1. Si diffusion along the bcc Mo Σ5[001](210) STGB: RPBE (remark: the same calculation in r2SCAN missed its lab check; may depend on the cell's width) diffusion activation energy along [1-20], including any defect formation 3.59 eV, activation energy difference relative to bulk diffusion, along the easiest direction -1.18 eV, lowest grain-boundary diffusion activation energy relative to bulk, including the segregation energy -2.52 eV
2. amorphous InZnO_x (In/Zn = 5/1), O atom (neighbours Zn at 2.00 Å (which has 5 O), In at 2.09 Å (6 O), In at 2.12 Å (6 O); 2.66 Å from the defect) at an O vacancy (charge +2; the missing O was bonded to 4 In; nearest metals In at 2.0 Å, In at 2.5 Å, In at 2.9 Å, In at 3.0 Å and Zn at 3.2 Å), 1 eV line broadening, absolute energy scale set by the measured peak of ZnO: r2SCAN with a full core hole (remark: such values missed their lab check; a learned potential made the glass; includes a lasting rearrangement of the glass) oxygen K-edge XAS onset (0.25 Mb cross-section threshold) 530.92 eV, O K-edge XAS centroid (528–548 eV) 538.30 eV, energy of the 1st of 2 peaks in the oxygen K-edge X-ray absorption spectrum 533.0 eV, O K-edge XAS peak position (peak 2 of 2) 538.3 eV
3. defect complex of an oxygen vacancy and an added nitrogen atom near the a-HfO2/a-In2O3 heterointerface, 5.4 Å deep in a-HfO2, measured from interface 1: DFT-HSE06 (remark: one site in one model; shallow levels aren't counted; the passivant doesn't stay bonded at the defect; the defect moves or rebonds away from this site; a nearby site is lower; a lower state of another sort isn't counted; includes a wider rearrangement of the stack; a more oxidized form may be more stable) most stable defect charge state with the Fermi energy at the amorphous In2O3 valence-band edge 5 e
4. amorphous gallium tin oxide (Ga:Sn = 1:1 in atomic ratio) with interstitial hydrogen, mean of the values at the individual sites: HISS (remark: a learned potential made the glass; not checked against measurements; some of its traps are shallow in r2SCAN, and may ionise in a larger cell) E(OH beside 2 trapped e⁻) − E(hydride) at charge -1 -0.96 eV
5. a-InGaZnO4 (cooling rate 3 K/ps), O atom (bonded to 2 In and 1 Zn; 3.84 Å from the defect) at an O vacancy holding one H (charge -1; as H on metal; the missing O was bonded to 3 Ga; nearest metals Ga at 1.7 Å, Ga at 2.0 Å, Ga at 2.2 Å, Ga at 3.0 Å and Zn at 3.3 Å): DFT-r2SCAN (remark: not checked against measurements; a learned potential made the glass; metals trap two of the electrons, and in HSE06 such forms are almost never as stable as charge +1; without the cell's charged background, about 0.2 eV higher per unit of positive charge; with the core hole its sign may differ) initial-state chemical shift of the O 1s binding energy from its mean in the defect-free film -0.14 eV, defect-induced initial-state shift in the O 1s binding energy of the same atom 0.09 eV
6. GaAs (F-43m), Zn on Ga's site at the As core of the perfect 60° dislocation, Burgers vector 1/2⟨110⟩, line along ⟨110⟩, glide plane (111), core structure: glide set, with a 5/7 ring and a single period, one defect per 16.0 Å of line: HSE06 on r2SCAN geometries (remark: not checked against measurements; includes the potential of a charged line, which depends on the cell) charge transition level ε(+1/-1) at the dislocation core, relative to the bulk VBM 0.60 eV
7. clean Rh(111), F atom (in F4W; bonded to W; one of 4 alike) of the adsorbed product of the step WF5* → WF4* + F* (earlier: WF6 dissociates at its bond to F), adsorbed at an areal density of 1.01/nm²: r2SCAN+rVV10 (remark: the product may have lower forms) length of the F–W bond 1.85 angstrom, Δz above the uppermost heavy atom of the adsorbate-free surface 3.1 angstrom
8. BN (F-43m), recoiling B atom, single 61.6 eV recoil event, 4 N nearest neighbours, 184-atom supercell at 0 K, initial velocity ~3° from [-1-1-1] and 68° from the vector to one of those neighbours, aimed to miss the N atom 4.7 Å ahead by 0.2 Å: HSE06 on r2SCAN geometries (remark: not checked against measurements) trajectory's peak potential energy above that of the defect-free crystal 44.54 eV